According to r²SCAN+rVV10, a BiTi₆S₁₃F(0001) slab (R3) has a surface energy of 0.10 J/m².
According to r2SCAN meta-GGA, a Pd₆SiAs(0 1 0) slab (Pmc2₁) has a surface energy of 1.34 J/m².
According to r²SCAN+rVV10, the (131) surface of Ba2Y3Te6 (C2/m) has a surface energy of 0.46 J/m².
According to r2SCAN meta-GGA, a TiW₄C₅(0 7 1) slab (Amm2) has a surface energy of 3.18 J/m².